{"compound": "amorphous indium gallium zinc oxide with an atomic ratio of In:Ga:Zn = 3:1:1", "system": "In atom (bonded to 5 O; 2.47 Å from the defect) at an O vacancy (charge +2; the missing O was bonded to 4 In; nearest metals In at 2.2 Å, In at 2.4 Å, In at 2.5 Å, In at 2.8 Å and Zn at 3.3 Å)", "method": "HSE06 on r2SCAN geometries", "remark": "such values missed their lab check, which had only other elements; a learned potential made the glass; includes a lasting rearrangement of the glass", "¹¹⁵In nuclear quadrupole coupling constant (C_Q) [MHz]": 177}